Within r²SCAN, oxygen interstitial near the heterointerface of an amorphous HfO2 film on amorphous InGaZn4O7 (in a-InGaZn4O7, 7.1 Å from interface 1, bonded to 1 In, 1 O and 1 Zn for q = 0, to 1 Ga, 1 In and 1 Zn for q = -2) (remark: one site in one model; the glass itself may hold the carrier; the defect moves or rebonds away from this site; not converged with the cell's size; the same calculation in HSE06 missed its lab check) is found to have a thermodynamic charge-state transition energy (0/-2) measured from the valence band top of amorphous InGaZn4O7 of 0.70 eV.
Within HSE, interstitial O near the interface of amorphous Al2O3 on amorphous InGaZn4O7 (2.5 Å into the amorphous InGaZn4O7 from interface 2, bonded to 3 In at charge 0, bonded to 3 In at charge -2) (remark: one site in one model; a metastable level; the glass itself may hold the carrier; includes a wider rearrangement of the stack; not converged with the cell's size; this method missed its lab check) is found to have a thermodynamic charge-state transition energy (-1/-2) measured from the valence band top of amorphous InGaZn4O7 of 1.52 eV, an EC − Et (-1/-2, a-InGaZn4O7) of 0.95 eV, a thermodynamic charge-state transition energy (-1/-2) measured from the valence band top of amorphous Al2O3 of 1.69 eV and an EC − Et (-1/-2, a-Al2O3) of 3.75 eV.